Q: What does r2SCAN+D3(BJ) give for the (010) surface of rubidium oxide RbO2 (#15) (6.8-Å-thick slab)?
A: The density of states within about 0.2 eV of the Fermi energy is 1.291 states/eV per atom.

Q: What does optPBE-vdW give for the Fe-Pt-Ni compound FePt2Ni6 (#12)?
A: The density of states within about 0.2 eV of the Fermi energy is 1.193 states/eV per atom, the spin polarisation of the electronic states near the Fermi level is -53.27 % and the maximum atom-resolved spin moment is 2.831 μB.

Q: What does TM give for the (110) surface of Ir-Rh-Pt compound IrRh2Pt (#123) (9.6-Å-thick slab)?
A: The density of states within about 0.2 eV of the Fermi energy is 1.434 states/eV per atom.

Q: What does DFT-LDA give for the Ti-Rh-Cu compound Ti6RhCu (#139)?
A: The density of states within about 0.2 eV of the Fermi energy is 0.986 states/eV per atom.

Q: What does HSE06 hybrid DFT give for the (100) surface of Mg-Rh-Ag compound Mg6RhAg (#139) (11.4-Å-thick slab)?
A: The density of states within about 0.2 eV of the Fermi energy is 0.351 states/eV per atom.

Q: What does r2SCAN meta-GGA give for the (010) surface of Rh-Sn compound Rh5Sn (#65) (5.8-Å-thick slab)?
A: The density of states within about 0.2 eV of the Fermi energy is 1.411 states/eV per atom.

Task: estimate the r2SCAN+SOC result for the (100) surface of LaAg2Sn2 (I4/mmm) (6.8 Å film) (remark: doubtful).
Answer: density of states within about 0.2 eV of the Fermi energy 0.484 states/eV per atom

Task: estimate the GGA-PBEsol result for a (10-11) film of VB2 (about 8 Å thick).
Answer: density of states within about 0.2 eV of the Fermi energy 0.366 states/eV per atom